Computed values

| Formula | Symmetry | Method | Density of states at the Fermi energy [per eV per atom] |
|---|---|---|---|
| tetragonal CaMg₃Pd₄ | P4/mmm, #123 | DFT-r2SCAN | 0.33 |
| orthorhombic Er₅Pt₄ | Pnma, #62 | DFT-r2SCAN | 0.62 |
| cubic CeRh₃B | Pm3̄m, #221 | DFT-r2SCAN | 0.81 |
| rhombohedral Mn₄SnS₈ | R3̄m, #166 | DFT-r2SCAN | 0.45 |
| orthorhombic CuAu₅Ga₂ | Pbam, #55 | DFT-r2SCAN | 0.26 |
| rhombohedral LaCe₃Ac₄N₈ | R3̄m, #166 | DFT-r2SCAN | 0.64 |
| orthorhombic Hf₂Cu₂Ga₃ | Cmcm, #63 | DFT-r2SCAN | 0.22 |
| Sc8Co2Ag | Imm2 | DFT-r2SCAN | 0.59 |
| Ba2Ir2ZnSn3 | Cm | DFT-r2SCAN | 0.43 |
| SrCaPdCu | Amm2 | DFT-r2SCAN | 0.43 |
| LaNi2Ir | R-3m | DFT-r2SCAN | 0.34 |
| tetragonal Co₄Ni₁₅Ge | P4/mmm, #123 | DFT-r2SCAN | 0.99 |
| tetragonal Mg₄RhGa | I4/mcm, #140 | DFT-r2SCAN | 0.33 |
| Y2Rh3ZnGa4 | P-4m2 | DFT-r2SCAN | 0.56 |
| monoclinic CrV₂Te₆ | C2/m, #12 | r²SCAN+rVV10 | 0.41 |
| tetragonal Zr₃Fe₂Co | P4/mmm, #123 | DFT-r2SCAN | 0.76 |
| hexagonal LaNiAl₉ | P6₃/mmc, #194 | DFT-r2SCAN | 0.41 |
| orthorhombic Ca₃Pd₄As₄ | Pmmm, #47 | DFT-r2SCAN | 0.34 |
| orthorhombic Zr₂IrCu | Pmc2₁, #26 | DFT-r2SCAN | 0.67 |
| orthorhombic Yb₂OsB₆ | Pbam, #55 | DFT-r2SCAN | 0.78 |
| Ag14AuAs | Amm2 | DFT-r2SCAN | 0.29 |
| tetragonal Ba₂Ag₄Ga₃Al | P4̄m2, #115 | DFT-r2SCAN | 0.59 |
| orthorhombic La₂NiSi₃ | Fmmm, #69 | DFT-r2SCAN | 0.66 |
| WRh4Zn3 | P4/mmm | DFT-r2SCAN | 0.28 |
| trigonal CaAgZn₂Al₂ | P3̄m1, #164 | DFT-r2SCAN | 0.32 |
| rhombohedral Sc₄C₂Bi | R3̄m, #166 | DFT-r2SCAN | 0.30 |
| orthorhombic CaAgZn | Ima2, #46 | DFT-r2SCAN | 0.53 |
| monoclinic Y₃PdAl₃ | C2/m, #12 | DFT-r2SCAN | 0.66 |
| tetragonal Ba₂AgAu₃Al₄ | P4̄m2, #115 | DFT-r2SCAN | 0.58 |
| tetragonal LaAgAsO | P4/nmm, #129 | DFT-r2SCAN | 0.55 |
| Y3Ru2Ga3 | Cmcm | DFT-r2SCAN | 0.54 |
| La8In | C2/m | DFT-r2SCAN | 1.32 |